Calculated properties

## GdRu₃B₂ (space group #191)
DFT-r2SCAN results
logarithmic volume derivative of the magnetic moment: 0.73
bulk modulus of elasticity: 229 GPa